r²SCAN gives Ga₂ZnPt [Cmcm] a C44 of 8.9 GPa, a C55 of 70.6 GPa and a C66 of 39.8 GPa.